Simulation summary

When Sr3Ta2O8 [C2/c, monoclinic] is calculated with r²SCAN, the root mean square displacement (RMSD) of Sr along the crystallographic a axis at 298 K is 0.084 Å, the rms displacement of Sr along the b axis at 298 K is 0.076 Å, the rms displacement of Sr along c at 298 K is 0.082 Å, the root mean square displacement (RMSD) of Ta along the crystallographic a axis at 298 K is 0.067 Å, the rms displacement of Ta along the b axis at 298 K is 0.065 Å and the rms displacement of Ta along c at 298 K is 0.065 Å.
When Li2FeF5 [C2/c, monoclinic] is calculated with r2SCAN+U, the root mean square displacement (RMSD) of Li along the crystallographic a axis at 298 K is 0.129 Å, the rms displacement of Li along the b axis at 298 K is 0.125 Å, the rms displacement of Li along c at 298 K is 0.150 Å, the root mean square displacement (RMSD) of Fe along the crystallographic a axis at 298 K is 0.098 Å, the rms displacement of Fe along the b axis at 298 K is 0.084 Å and the rms displacement of Fe along c at 298 K is 0.082 Å.
We ran r²SCAN on BaVO3Cl [Pnma, orthorhombic] and found that its root mean square displacement (RMSD) of O along the crystallographic a axis at 298 K is 0.112 Å, its rms displacement of O along the b axis at 298 K is 0.101 Å, its rms displacement of O along c at 298 K is 0.111 Å, its root mean square displacement (RMSD) of Cl along the crystallographic a axis at 298 K is 0.112 Å, its rms displacement of Cl along the b axis at 298 K is 0.103 Å and its rms displacement of Cl along c at 298 K is 0.144 Å.
We ran r2SCAN+rVV10 on Cs2Ba2US6 [C2/m, monoclinic] and found that its root mean square displacement (RMSD) of Cs along the crystallographic a axis at 298 K is 0.176 Å, its rms displacement of Cs along the b axis at 298 K is 0.176 Å, its rms displacement of Cs along c at 298 K is 0.132 Å, its root mean square displacement (RMSD) of Ba along the crystallographic a axis at 298 K is 0.103 Å, its rms displacement of Ba along the b axis at 298 K is 0.105 Å and its rms displacement of Ba along c at 298 K is 0.163 Å.
We ran r²SCAN on RbCrUO6(OH)·H2O [P21/c] and found that its root mean square displacement (RMSD) of U along the crystallographic a axis at 298 K is 0.123 Å, its rms displacement of U along the b axis at 298 K is 0.112 Å, its rms displacement of U along c at 298 K is 0.101 Å, its root mean square displacement (RMSD) of O along the crystallographic a axis at 298 K is 0.170 Å, its rms displacement of O along the b axis at 298 K is 0.154 Å and its rms displacement of O along c at 298 K is 0.160 Å.
We ran r²SCAN on KLiHfF6 [P-31c, trigonal] and found that its rms displacement of K along c at 298 K is 0.133 Å, its rms thermal displacement of K atoms normal to the c axis at 298 K is 0.167 Å, its rms displacement of Li along c at 298 K is 0.200 Å, its rms thermal displacement of Li atoms normal to the c axis at 298 K is 0.146 Å, its rms displacement of Hf along c at 298 K is 0.147 Å and its rms thermal displacement of Hf atoms normal to the c axis at 298 K is 0.121 Å.
We ran r²SCAN on Sr6YAl(BO3)6 [R-3, rhombohedral] and found that its rms displacement of B along c at 298 K is 0.072 Å, its rms thermal displacement of B atoms normal to the c axis at 298 K is 0.077 Å, its rms displacement of O along c at 298 K is 0.083 Å and its rms thermal displacement of O atoms normal to the c axis at 298 K is 0.091 Å.
When CaCu2O4 [I4_1/a, tetragonal] is calculated with r²SCAN, the rms displacement of Ca along c at 298 K is 0.073 Å, the rms thermal displacement of Ca atoms normal to the c axis at 298 K is 0.079 Å, the rms displacement of Cu along c at 298 K is 0.056 Å, the rms thermal displacement of Cu atoms normal to the c axis at 298 K is 0.069 Å, the rms displacement of O along c at 298 K is 0.068 Å and the rms thermal displacement of O atoms normal to the c axis at 298 K is 0.084 Å.